{"formula": "W(110) (clean surface)", "case": "Mo(CO)6 adsorbed on a full inhibitor layer of 1,2,4-triazole (bound by triazole → C2H3N3*; 2.7 per nm²), less one molecule per cell,, 1.48 nm² of surface per supercell", "xc": "transition-state theory on r²SCAN+rVV10", "remark": "not checked against measurements; with estimated vibrations", "Ea(molecular desorption, 250 °C) in the Arrhenius rate law [eV]": 5.19, "log10 of the pre-exponential factor for molecular desorption in s⁻¹ at 250 °C": 19.5, "log10 of the molecular desorption rate constant in s⁻¹ at 150 °C": -42.4, "log10 of the molecular desorption rate constant in s⁻¹ at 250 °C": -30.5, "log10 of the molecular desorption rate constant in s⁻¹ at 350 °C": -22.5}
{"formula": "methylated amorphous SiO2 (a model of SiOCH), with 2.8 Si-CH3 and 1.4 OH per nm²", "case": "C6H6 adsorbed, 1.45 nm² cell", "xc": "transition-state theory on r²SCAN+rVV10", "remark": "not checked against measurements; one patch of a glass that a learned potential made; the slab may have a lower form", "Ea(molecular desorption, 250 °C) in the Arrhenius rate law [eV]": 0.46, "log10 of the pre-exponential factor for molecular desorption in s⁻¹ at 250 °C": 15.1, "log10 of the molecular desorption rate constant in s⁻¹ at 150 °C": 9.5, "log10 of the molecular desorption rate constant in s⁻¹ at 250 °C": 10.6, "log10 of the molecular desorption rate constant in s⁻¹ at 350 °C": 11.3, "log10 of the molecular desorption rate constant in s⁻¹ at 450 °C": 11.8}
{"formula": "Ru(0001) (clean surface)", "case": "Hf(NO3)4 adsorbed on a full inhibitor layer of aniline (bound by aniline → C6H6N* + ½ H2; 1.9 per nm²), 1.57 nm² of surface per supercell", "xc": "transition-state theory on optB88-vdW//r²SCAN+rVV10", "remark": "not checked against measurements; with estimated vibrations", "Ea(molecular desorption, 250 °C) in the Arrhenius rate law [eV]": 3.26, "log10 of the molecular desorption rate constant in s⁻¹ at 150 °C": -20.1, "log10 of the molecular desorption rate constant in s⁻¹ at 250 °C": -12.6, "log10 of the molecular desorption rate constant in s⁻¹ at 350 °C": -7.6}
{"formula": "bare amorphous Al2O3", "case": "tetrakis(ethylmethylamido)hafnium adsorbed, 1.11 nm² cell", "xc": "transition-state theory on r²SCAN+rVV10", "remark": "crowded by its periodic images; includes a rearrangement of the surface; one patch of a glass that a learned potential made", "Ea(molecular desorption, 250 °C) in the Arrhenius rate law [eV]": 4.35, "log10 of the pre-exponential factor for molecular desorption in s⁻¹ at 250 °C": 24.3, "log10 of the molecular desorption rate constant in s⁻¹ at 150 °C": -27.5, "log10 of the molecular desorption rate constant in s⁻¹ at 250 °C": -17.6, "log10 of the molecular desorption rate constant in s⁻¹ at 350 °C": -10.8, "log10 of the molecular desorption rate constant in s⁻¹ at 450 °C": -6.0}
{"formula": "amorphous Si3N4 with 4.3 NH2 and 4.3 NH per nm²", "case": "HfCl4 adsorbed on a full inhibitor layer of acetylacetone (enol) (bound by Hacac + NH2* → C5H7O2* + NH3; 3.4 per nm²), 1.16 nm² cell", "xc": "transition-state theory on rev-vdW-DF2//r²SCAN+rVV10", "remark": "not checked against measurements; one patch of a glass that a learned potential made; the slab has a lower form; with estimated vibrations", "Ea(molecular desorption, 250 °C) in the Arrhenius rate law [eV]": 1.29, "log10 of the molecular desorption rate constant in s⁻¹ at 150 °C": 3.4, "log10 of the molecular desorption rate constant in s⁻¹ at 250 °C": 6.3, "log10 of the molecular desorption rate constant in s⁻¹ at 350 °C": 8.3}
{"formula": "Mo(110) (clean surface)", "case": "MoO2Cl2 adsorbed on a full inhibitor layer of 2,2,6,6-tetramethyl-3,5-heptanedione (enol) (bound by Hthd → C11H19O2* + ½ H2; 1.3 per nm²), less one molecule per cell,, 1.54 nm² of surface per supercell", "xc": "transition-state theory on optB88-vdW//r²SCAN+rVV10", "remark": "not checked against measurements; with estimated vibrations", "Ea(molecular desorption, 400 °C) in the Arrhenius rate law [eV]": 4.34, "log10 of the molecular desorption rate constant in s⁻¹ at 250 °C": -23.7, "log10 of the molecular desorption rate constant in s⁻¹ at 400 °C": -14.3, "log10 of the molecular desorption rate constant in s⁻¹ at 550 °C": -8.4}